First-principles data

Co₆Ni₃Cu (No. 38) was studied in SevenNet-0 (machine-learned potential), where its softest optical mode frequency at q = 0 (negative if unstable) equals 122.6 cm^-1.

VNi₂Al₃ (No. 123) was studied in MACE-MPA-0 (machine-learned potential), where its softest optical mode frequency at q = 0 (negative if unstable) equals 119.6 cm^-1.

Zr₂RuZn (No. 123) was studied in PET-MAD-S 1.6 (machine-learned potential), where its softest optical mode frequency at q = 0 (negative if unstable) equals 96.27 cm^-1.

Within DFT-PBEsol, La5Se4S (I4/mmm) is found to have a softest optical mode frequency at q = 0 (negative if unstable) of 35.74 cm^-1.

LiAuP2 (C2/m) was studied in DFT-PBEsol, where its softest optical mode frequency at q = 0 (negative if unstable) equals 97.48 cm^-1.

YZrP₂ (No. 166) was studied in DFT-PBEsol, where its softest optical mode frequency at q = 0 (negative if unstable) equals 148.8 cm^-1.

Within DFT-PBEsol, RuNbO₄ (No. 109) (remark: doubtful) is found to have a softest optical mode frequency at q = 0 (negative if unstable) of 127.8 cm^-1.

InGaSb2 (I-42d) was studied in PET-MAD-S 1.6+D3(BJ) (machine-learned potential), where its softest optical mode frequency at q = 0 (negative if unstable) equals 48.47 cm^-1.

Within DFT-PBEsol, half-Heusler TiIrAs (F-43m) is found to have a softest optical mode frequency at q = 0 (negative if unstable) of 205.1 cm^-1 and a birefringence Δn (n_e − n_o) of 0.000.

Within PET-OMAD-S (machine-learned potential), Ag₃Cu (No. 129) is found to have a softest optical mode frequency at q = 0 (negative if unstable) of 51.12 cm^-1.

Within MACE-MPA-0 (machine-learned potential), TiNb₃C₂P₂ (No. 156) is found to have a softest optical mode frequency at q = 0 (negative if unstable) of 108.9 cm^-1.

Within EAM (force field), Pd₄Au₄Ag (No. 139) is found to have a softest optical mode frequency at q = 0 (negative if unstable) of 73.05 cm^-1.

Ti3RhZn2 (P4mm) was studied in DFT-PBEsol, where its softest optical mode frequency at q = 0 (negative if unstable) equals 125.4 cm^-1.

Within DFT-PBEsol, RhCo5Ni (R3m) is found to have a softest optical mode frequency at q = 0 (negative if unstable) of 67.70 cm^-1.

VPd (P4/mmm) was studied in DFT-PBEsol, where its softest optical mode frequency at q = 0 (negative if unstable) equals 170.0 cm^-1.

Within PET-MAD-S 1.6 (machine-learned potential), HfV3In2C2 (P3m1) is found to have a softest optical mode frequency at q = 0 (negative if unstable) of 62.59 cm^-1.